Computed values

* Ag₄TeS₇ in P1: DFT-PBEsol average distance from Te to the nearest atom 2.352 angstrom